DFT results

Q: What does GGA-PBE give for ZrWN2O2 in Cm?
A: The average volume per atom is 12.8 Å3/atom.

Task: estimate the GGA-PBE result for Hf2Ta3WC6 in C2, #5 (+2% uniaxial strain along [100]).
Answer: a-axis length 5.635 Å, lattice parameter b 9.540 Å, unit-cell parameter c 5.497 Å, crystal density 13.80 g/cc, mean NN distance 2.235 Å and shortest bond length from C to its first coordination sphere 2.218 Å